{"compound": "RuAl(110) with 1.0 Br per nm² on its terrace", "system": "etch step *Ru + *Br → RuBr(g) (the Ru is an adatom, and takes Br from the terrace), 1.00 nm² cell", "method": "r2SCAN+rVV10", "remark": "r2SCAN+rVV10's magnetism here may be an artefact", "ruthenium-bromine distance in the transition-state geometry, for the bond that forms [angstrom]": 2.83, "Ru-Br distance at the transition state, a bond that the reaction breaks, shorter of two [angstrom]": 2.79, "Ru-Br interatomic distance at the saddle point, longer of two bonds the reaction breaks [angstrom]": 2.79, "lower bound on the imaginary frequency of the first-order saddle point [cm⁻¹]": 54}